Computed values

Task: estimate the rVV10 result for As substituting for Se (site 3 of 3) in TaPtSSe3 [P3m1] (1 in 12).
Answer: substitution energy 0.66 eV

Q: What does optB88-vdW give for the Zn_In defect in Au-In-Bi compound Au3InBi2 [C2/m, monoclinic] (1 out of 6) (remark: doubtful: it includes the strain energy of another functional's geometry)?
A: The substitution energy is 0.35 eV.

Task: estimate the MS1 result for the Mn_Mo defect in Ta-W-Mo compound Ta2WMo [Fm-3m, cubic] (1 out of 8) (remark: doubtful: it includes the strain energy of another functional's geometry).
Answer: substitution energy 0.17 eV

Task: estimate the DFT-r2SCAN result for the Pt_Ti defect in zirconium titanium selenide (ZrTiSe4) [P2/m, monoclinic] (1 out of 4) (remark: doubtful: it includes the strain energy of another functional's geometry).
Answer: substitution energy 3.11 eV

Task: estimate the SOGGA result for the As_Se defect (5-fold site) in barium selenide (Ba2Se3) [I41md, tetragonal] (1 out of 18) (remark: doubtful: it includes the strain energy of another functional's geometry).
Answer: substitution energy 1.63 eV

Q: What does DFT-HSE06 give for the In_Nb defect in rock-salt niobium carbide [Fm-3m, cubic] (1 out of 16)?
A: The substitution energy is 5.68 eV.

Q: What does DFT-PBEsol give for the Zn_As defect in barium gold tin arsenide (Ba2Au2SnAs) [P-6m2, hexagonal] (1 out of 4) (remark: doubtful)?
A: The substitution energy is 1.19 eV.

Q: What does WC give for K substituting for Na in NaAgF6 [R-3] (1 in 4) (remark: doubtful: it includes the strain energy of another functional's geometry)?
A: The substitution energy is -0.40 eV.

Q: What does r2SCAN+rVV10 give for Ge substituting for In in Mg2AgInTe4 [I-42m] (1 in 4) (remark: doubtful: it includes the strain energy of another functional's geometry)?
A: The substitution energy is 1.68 eV.

Task: estimate the DFT-HSE06 result for Ga substituting for Zn in Sr3Pt7Zn2 [C2/m] (1 in 6).
Answer: substitution energy -0.53 eV

Q: What does DFT-HSE06 give for the Cu_Ni defect (site 2 of 3) in yttrium nickel zinc germanide (Y2Ni4ZnGe3) [C222, orthorhombic] (1 out of 12)?
A: The substitution energy is 0.37 eV.

Task: estimate the DFT (LDA) result for Pt substituting for Fe in Ta4FeP [P4/mcc] (1 in 4) (remark: doubtful: it includes the strain energy of another functional's geometry).
Answer: substitution energy -0.33 eV

Task: estimate the DFT-r2SCAN result for the Ni_Pd defect (12-fold site) in lanthanum palladium silicide (La3Pd5Si) [C2/m, monoclinic] (1 out of 20).
Answer: substitution energy 1.05 eV

Q: What does DFT-PBEsol give for the Cd_Bi defect (site 2 of 2) in scandium bismuth indium oxide (ScBi2InO6) [R3, rhombohedral] (1 out of 8)?
A: The substitution energy is 1.61 eV.

Q: What does rMS-RPBEl give for Se substituting for S in chalcopyrite CuGaS2 [I-42d] (1 in 16) (remark: doubtful: it includes the strain energy of another functional's geometry)?
A: The substitution energy is 0.22 eV.

Task: estimate the BEEF-vdW result for the I_Se defect (site 5 of 5) in Hg6SSe5 [P1, triclinic] (1 out of 10) (remark: doubtful: it includes the strain energy of another functional's geometry).
Answer: substitution energy -0.26 eV

Q: What does DFT-HSE06 give for the Mg_Ga defect (site 1 of 2) in GaB2P3 [P3m1, trigonal] (1 out of 8) (remark: doubtful: it includes the strain energy of another functional's geometry)?
A: The substitution energy is 0.20 eV.

Q: What does DFT (LDA) give for the Fe_Si defect in wurtz-stannite Cu2HgSiSe4 (1 out of 4) (remark: doubtful: it includes the strain energy of another functional's geometry)?
A: The substitution energy is 1.41 eV.

Task: estimate the MACE-MPA-0 (machine-learned potential) result for the Ge_C defect in 211 MAX phase Nb2AlC (1 out of 8).
Answer: substitution energy 3.65 eV

Q: What does vdW-DF-C09 give for the Nb_Zr defect (site 2 of 2) in zirconium nickel bismuth antimonide (Zr3Ni4Bi2Sb2) [Fmm2, orthorhombic] (1 out of 9) (remark: doubtful: it includes the strain energy of another functional's geometry)?
A: The substitution energy is 1.65 eV.

Q: What does DFT-r2SCAN give for the Si_P defect in BeGePAs [I212121, orthorhombic] (1 out of 16) (remark: doubtful)?
A: The substitution energy is 1.76 eV.

Task: estimate the DFT-PBEsol result for Se substituting for Te in Cu3NiTe4 [P-43m] (1 in 16).
Answer: substitution energy -0.26 eV

Task: estimate the DFT-PBEsol result for Ga substituting for Al (site 2 of 4) in ScHf3Al8 [Cm] (1 in 24).
Answer: substitution energy -0.06 eV

Task: estimate the DFT (LDA) result for the Sb_Mn defect in MnIn2GeO6 [R3, rhombohedral] (1 out of 4) (remark: doubtful: it includes the strain energy of another functional's geometry).
Answer: substitution energy 3.12 eV